First-principles data

Formula	Symmetry	System	Method	Remark	Result
Li2SrO2	I41/amd	-	HSE	-	calculated smallest direct gap 4.774 eV
C20H8S2	P21/c	under 1.5 GPa pressure	r2SCAN+D3(BJ)-ATM	-	calculated band gap 1.94 eV
ordered Hf0.5Ti1.5CoAu	Cm	-	MACE-MPA-0 (machine-learned potential)	-	volume 16.0 Å³ per atom
ordered Ba0.5Ca0.5Al2O4	Pm	biaxial ε∥ = -2.25%, (100) plane	r²SCAN	-	calculated smallest direct gap 5.048 eV
W3N	P6322	under 6 GPa pressure	r²SCAN	-	lattice constant a 5.060 Å; lattice constant c 4.715 Å; density 17.97 g/cm³; mean distance to the nearest neighbour 2.087 Å; shortest distance from N to its first shell of neighbours 2.087 Å; longest distance from N to its first shell of neighbours 2.087 Å
Al5N2P2Sb	R3m	-	SevenNet-0 (machine-learned potential)	-	lowest optical phonon at the zone centre (negative if imaginary) 46.79 cm⁻¹
YAu3B2	P6/mmm	-	RPA@r2SCAN	-	energy of formation 0.19 eV per atom
Cu4In3Bi	C2/m	-	r2SCAN+SOC	doubtful: it includes the strain energy of another functional's geometry	energy relative to the Pmm2 order 5.636 meV/atom